Simulation summary

Q: What does r2SCAN with hybrid band edges give for the a-Al₂Hf₂O₇/GaN interface (remark: a learned potential made the glass)?
A: The ΔE_v (barrier for holes) is 1.13 eV.

Q: What does r2SCAN with HSE06 band edges give for a-Al₂O₃ covered by Pt₃Ir (remark: a learned potential made the glass; doubtful)?
A: The p-type Schottky barrier is 3.03 eV.